A surface Mo atom (bonded to O and 10 Mo, and to C of the adsorbate; 1.0 Å below the adsorbate-free surface's top heavy atom; one of 2 alike) beside reacted W(CO)6 (split into C5O5W (on Mo and O) and CO (on Mo)) on Mo(110), with half a layer of O in threefold hollows (2×1) (coverage 0.89 per nm²) was studied in RPBE ΔSCF on r2SCAN+rVV10 geometries (remark: its lab check passed, but had no case like this; other products may be lower), where its core-level Mo 3d5/2 binding energy (from the Fermi level, calibrated to one measured line) equals 228.02 eV and its core-level Mo 3d5/2 binding-energy shift (relative to the substrate's own line) equals 0.12 eV.